Hf$_3$S$_2$Se$_2$Te$_2$, $\mathrm{V_{Hf}}$[0] defect (next to 1 S, 3 Se and 2 Te) in a sheet, 27 atoms per supercell / PBE / density of states within about 0.4 eV of the Fermi energy 0.259 states/eV per atom
Si$_2$CO$_2$ (No. 119) / PBE+D3(BJ) / lattice parameter a 2.941 Å / lattice parameter c 12.39 Å / crystal density 3.105 g/cm^3 / mean nearest-neighbour distance 1.716 Å / average interlayer spacing 6.196 Å
Bi$_3$SbI$_{12}$ (No. 146) / PBE+D3(BJ) / crystal density 5.646 g/cm^3 / mean nearest-neighbour distance 3.066 Å / lattice parameter a 7.494 Å / lattice parameter c 41.21 Å / average distance from Bi to its 6 nearest neighbors 3.095 Å / average distance from Sb to its 6 nearest neighbors 3.039 Å
(11-20) TiTaNbC$_3$ surface (No. 156), film thickness 6.2 Å / LDA / γ$_{surf}$ 3.92 J/m2
Zr$_2$CN (No. 166) / PBE / density of states within about 0.4 eV of the Fermi energy 0.249 states/eV per atom
Fe$_2$Co$_2$Ni (No. 12) / vdW-DF-C09 / density of states within about 0.2 eV of the Fermi energy 0.964 states/eV per atom / spin polarisation in the vicinity of the Fermi level -61.26 % / largest single-site spin moment (m$_{max}$) 2.608 μ_B
(100) Ca$_6$AuMg surface (No. 12), film thickness 5.9 Å / PBEsol / γ$_{surf}$ 0.91 J/m2
Nb$_2$CSn MAX phase, $\mathrm{Pb_{Sn}}$ defect, 1 out of 8 / PBE / density of states within about 0.4 eV of the Fermi energy 0.480 states/eV per atom
Al$_5$InP$_6$ (No. 8) / PET-OMAD-S+D3(BJ) (machine-learned potential) / Θ$_D$ (elastic) 443.7 K
ordered CuGa$_{0.5}$Al$_{0.5}$O$_2$ (No. 164), $\mathrm{V_{Cu}}$[0] defect, 32-atom supercell at -1.2% equibiaxial strain parallel to (0001), pure elements as reservoirs / PBEsol / formation energy E$_f$ 1.23 eV
InAlO3 (P63/mmc), (10-10) surface, 11.3 Å film / PBE+D3 (remark: doubtful: it includes the strain energy of another functional's geometry) / γ$_{surf}$ 1.27 J/m2
LaCr2BO6 (R32), neutral Cr-on-La antisite, 40-atom cell / PBE / net μ$_{spin}$ per cell 3 μ_B / largest single-site spin moment (m$_{max}$) 2.628 μ_B
4H-metallic silver, $\mathrm{Ag_{i}}$[0] defect, 36 atoms per supercell / WC (remark: doubtful) / density of states within about 0.4 eV of the Fermi energy 0.238 states/eV per atom
PtNiGeSi, film with its surfaces parallel to the (010) planes, thickness ≈ 12 Å / r2SCAN / calculated energy gap 0.00 eV
PtHg$_2$GaPb$_2$ (No. 166), $\mathrm{V_{Pt}}$[0] defect, 24 atoms per supercell / PBE / density of states within about 0.4 eV of the Fermi energy 0.420 states/eV per atom
BiSb$_3$Te$_6$ (No. 1), $\mathrm{Cl_{Te}}$ defect (site 3 of 6), 1 out of 18 / PET-OMat-S+D3(BJ) (machine-learned potential) / substitution energy -1.13 eV
Mn$_3$Pt (No. 194) / r2SCAN / E$_{form}$ 0.14 eV per atom
SnGe$_2$SeTe$_2$ (No. 156), $\mathrm{Ga_{Ge}}$ defect (3-fold site), 1 out of 8 / SCAN (remark: doubtful) / calculated largest energy gap near the Fermi level 0.250 eV
InAl2N3 (Cmc21), (110) surface, 14.7 Å film / r2SCAN / γ$_{surf}$ 2.06 J/m2
ordered Ge$_{0.25}$Si$_{0.75}$O$_2$ (No. 65), $\mathrm{V_{Si}}$[0] defect (site 1 of 2), 24-atom host supercell, chemical potentials taken from the elemental phases / PET-OMat-S (machine-learned potential) / formation energy E$_f$ 13.66 eV
(100) Co$_2$Sb surface (No. 129), film thickness 9.3 Å / LDA / density of states within about 0.2 eV of the Fermi energy 1.429 states/eV per atom / spin polarisation in the vicinity of the Fermi level -43.93 % / largest single-site spin moment (m$_{max}$) 1.480 μ_B
Si$_4$GeC$_3$ (No. 215), $\mathrm{Sn_{Si}}$ defect, 1 out of 16 / PET-OMat-S (machine-learned potential) / substitution energy 1.58 eV
(11-20) layered lithium cobalt dioxide surface (No. 166), film thickness 4.2 Å / SevenNet-l3i5 (machine-learned potential) / γ$_{surf}$ 1.19 J/m2
MoP (P-6m2), (11-20) surface, 8.1 Å film / PBE / density of states within about 0.2 eV of the Fermi energy 0.949 states/eV per atom